Calculations on Al1 Ni1 (Pm-3m, #221) (biaxial tension, εxx = εyy, σzz = 0, z ⊥ (110)) with r2SCAN yield a frequency of the softest non-translational phonon mode in a small supercell under 10% biaxial strain (negative values denote imaginary modes) of 0.52 THz.

Calculations on an O atom (bonded to 2 In, 1 Ga and 1 Zn; 3.41 Å from the defect) at an O vacancy holding one H (charge -1; as H on metal; the missing O was bonded to 1 Ga and 3 Zn; nearest metals Zn at 2.0 Å, Ga at 2.0 Å, In at 2.1 Å, Zn at 2.8 Å and Ga at 2.9 Å) in amorphous InGaZnO4 (cooled at 3 K/ps) with HSE06 on r²SCAN geometries (remark: such values missed their lab check; a learned potential made the glass; metals trap two of the electrons, and in HSE06 such forms are almost never as stable as charge +1) yield a ¹⁷O C_Q of 2.04 MHz.